Simulation summary

1. TlSe-type InGaSe2 (I4/mcm), +3.6% biaxial strain in the (001) plane: HSEsol+SOC volume per atom 26.3 Å³/atom